Calculated properties

r²SCAN run on Ir₆LiNb (#225), (110)-oriented surface finished: surface formation energy = 2.64 J m⁻²
r²SCAN+rVV10 run on zinc-blende boron monoarsenide, temperature: 300 finished: highest principal lattice thermal conductivity (LTC) at 300 K from an r2SCAN phonon BTE calculation = 1427.65 W/mK, isotopically pure average lattice thermal conductivity at 300 K (r2SCAN, BTE) = 1675.33 W/mK, four-phonon contribution to the total scattering rate of heat-carrying phonons at 300 K (BTE, r2SCAN) = 24.0 %, Λ_50 at 300 K (phonon BTE, r2SCAN) = 1294.5 nm, lattice thermal conductivity along the a axis at 300 K from the Boltzmann transport equation with r2SCAN = 1427.65 W/mK, κ_L along b at 300 K (r2SCAN, phonon BTE) = 1427.65 W/mK [experiment: thermal conductivity 1000 W/(m K) (zincblende, single crystal, grown by chemical vapor transport)]
r²SCAN+D4 run on germanium(II) sulfide (#12) finished: shear elastic modulus = 19 GPa, Young's modulus of elasticity = 46 GPa
r²SCAN run on O₅Rb₃Re (#14), (100)-oriented surface finished: surface formation energy = 0.25 J m⁻²